First-principles data

Calculations on Al at the Σ3 (112)[1-10] symmetric tilt grain boundary in fcc Cu (substituting for Cu, 3.19 solute atoms per nm²) with r²SCAN yield a shortest Al-Cu distance of 2.52 Å, a Bader charge of the Al solute of 1.63 e and an expansion normal to the boundary, relative to the clean one of 0.06 Å.